DFT results

rhombohedral VPt2Al4 (space group R-3m) by PBEsol (remark: not the ground state) → electronic density of states near the Fermi level (within about 0.4 eV) 0.500 states/eV per atom, VRH shear modulus G 80.26 GPa, polycrystalline Young's modulus (Hill) 206.0 GPa, stiffness matrix element C11 283.5 GPa, stiffness matrix element C12 114.6 GPa, stiffness matrix element C13 86.90 GPa
orthorhombic Ir2Rh4Al3Cd3 (space group Pmmm) by HSE06 → electronic density of states near the Fermi level (within about 0.4 eV) 0.250 states/eV per atom
monoclinic Si2CGe (space group Cm), (001) biaxial strain, ε = +1.5% by LDA → electronic density of states near the Fermi level (within about 0.4 eV) 0.093 states/eV per atom
monoclinic ZrTiAs2Se2 (space group C2/c) by r2SCAN → electronic density of states near the Fermi level (within about 0.4 eV) 0.219 states/eV per atom, total energy with respect to the Imm2-ordered phase 3.535 meV atom⁻¹
orthorhombic ReMo3S8 (space group Imm2) by optB88-vdW → electronic density of states near the Fermi level (within about 0.4 eV) 0.267 states/eV per atom
Ruddlesden–Popper bilayer strontium ruthenate (space group I4/mmm), (110) biaxial strain, ε = -1% by r²SCAN+D3(BJ) → electronic density of states near the Fermi level (within about 0.4 eV) 0.248 states/eV per atom, spin polarisation in the vicinity of the Fermi level -81.74 %, highest spin moment of any atom 1.248 μB
tetragonal NbW (space group I41/amd) by BLYP → electronic density of states near the Fermi level (within about 0.4 eV) 0.698 states/eV per atom
tetragonal NbRu2Al (space group P4/mmm), P4/mmm ordered phase, 67% dissimilar pairs by r2SCAN → electronic density of states near the Fermi level (within about 0.4 eV) 0.178 states/eV per atom, total energy with respect to the Fm-3m-ordered phase 77.37 meV atom⁻¹
tetragonal Ir4Rh4Zn4Al3Ga (space group P-42m) by optPBE-vdW (remark: doubtful) → electronic density of states near the Fermi level (within about 0.4 eV) 0.310 states/eV per atom
tetragonal YSn3 (space group P4/mmm) by MS1 → electronic density of states near the Fermi level (within about 0.4 eV) 0.482 states/eV per atom
tetragonal LiMgAu8Zn2Ga4 (space group I4/mmm) by LDA → electronic density of states near the Fermi level (within about 0.4 eV) 0.274 states/eV per atom
RuCoNiAl3 (space group P-3m1), P-3m1 order with 100% unlike pairs by r2SCAN → electronic density of states near the Fermi level (within about 0.4 eV) 0.409 states/eV per atom, total energy with respect to the P3m1-ordered phase -1.086 meV atom⁻¹
tetragonal LiFe2B2 (space group I4/mmm) by r2SCAN → electronic density of states near the Fermi level (within about 0.4 eV) 0.396 states/eV per atom, VRH shear modulus G 55.03 GPa, polycrystalline Young's modulus (Hill) 148.2 GPa, maximum phonon frequency at Γ (simulation cell) 763.9 cm-1, highest spin moment of any atom 2.068 μB, mL (most magnetic element) 0.041 μB
rhombohedral ScHf2Fe9 (space group R-3m), ε_[0001] = -3%, uniaxial by r2SCAN → electronic density of states near the Fermi level (within about 0.4 eV) 0.572 states/eV per atom, spin polarisation in the vicinity of the Fermi level -7.01 %, highest spin moment of any atom 2.442 μB
Rh4NiPtAl6 (space group C2/m) by vdW-DF-cx → electronic density of states near the Fermi level (within about 0.4 eV) 0.344 states/eV per atom
tetragonal MnRh2Al4 (space group P4/mmm), same cell size and shape as MnRh2Cd4 by vdW-DF2 → electronic density of states near the Fermi level (within about 0.4 eV) 0.545 states/eV per atom, highest spin moment of any atom 3.486 μB
LaNi3PtAl6 (space group Amm2) by PBEsol → electronic density of states near the Fermi level (within about 0.4 eV) 0.437 states/eV per atom
trigonal PdAg6Au2In3 (space group P3m1) by r2SCAN → electronic density of states near the Fermi level (within about 0.4 eV) 0.282 states/eV per atom
TiSe2 (space group Pnma) by LDA → electronic density of states near the Fermi level (within about 0.4 eV) 0.333 states/eV per atom
trigonal AgPtB (space group P-3m1) by r²SCAN+D3(BJ)-ATM+SOC (remark: doubtful: the cells may differ in a second way, such as a distortion that only some of them made, so their differences needn't come from the stated change) → electronic density of states near the Fermi level (within about 0.4 eV) 0.369 states/eV per atom
tetragonal TaWNb2Si4As4 (space group I4mm), same cell size and shape as TaWNb2Si4P4 by PBEsol → electronic density of states near the Fermi level (within about 0.4 eV) 0.256 states/eV per atom, VRH shear modulus G 137.6 GPa, polycrystalline Young's modulus (Hill) 345.0 GPa, stiffness matrix element C11 472.5 GPa, stiffness matrix element C12 77.13 GPa, stiffness matrix element C13 137.9 GPa
trigonal Ta3MoN2 (space group P3m1) by r2SCAN → electronic density of states near the Fermi level (within about 0.4 eV) 0.505 states/eV per atom
hexagonal TiCu3Al2 (space group P63/mmc) by AM05 → electronic density of states near the Fermi level (within about 0.4 eV) 0.461 states/eV per atom
cubic In4Sn4SbP3 (space group P-43m) by BEEF-vdW (remark: doubtful) → electronic density of states near the Fermi level (within about 0.4 eV) 0.388 states/eV per atom